Simulation summary

When CeCo4B4-type LuRh4B4 is calculated with r²SCAN, the Vzz at the B nucleus is -0.45 ×10²¹ V/m², the B-site field-gradient asymmetry parameter is 0.47, the abs(CQ) for B is 0.443 MHz and the highest-frequency B NQR line is 0.230 MHz.

When KYSnBr6 in P-31c, trigonal is calculated with r2SCAN+rVV10, the Vzz at the Sn nucleus is 0.88 ×10²¹ V/m², the Sn-site field-gradient asymmetry parameter is 0.00, the Vzz at the Br nucleus is -11.7 ×10²¹ V/m², the Br-site field-gradient asymmetry parameter is 0.52, the abs(CQ) for Br is 87.2 MHz and the highest-frequency Br NQR line is 45.5 MHz.